Computed values

| formula | system | functional | remark | energy relative to AbbA BaaB stacking [meV per unit cell] | vertical distance between the nearest atomic planes of adjacent layers [Å] |
|---|---|---|---|---|---|
| bilayer of GaSe-type Ga2SeTe (Se-Ga-Ga-Te from the bottom) on GaSe-type Ga2SeTe (Te-Ga-Ga-Se from the bottom) in AbbA AccA stacking | site order: bottom to top, uppercase = anion | rev-vdW-DF2 | not checked against measurements; sensitive to the choice of valence shells | 74.97 | 3.894 |